When AlHf (Cmcm) (0.2 at% Al above stoichiometry) is calculated with PBEsol + dilute-defect thermodynamics (remark: the same calculation in r2SCAN missed its lab check on diffusion in compounds; a lower path may exist), the Arrhenius activation energy of D<sub>c</sub> for the Al antisite-vacancy pair at 300 °C, including defect formation and migration is 3.79 eV and the effective E<sub>a</sub> of diffusion by the divacancy mechanism at 300 °C, c direction, sum of formation and migration energies is 5.37 eV.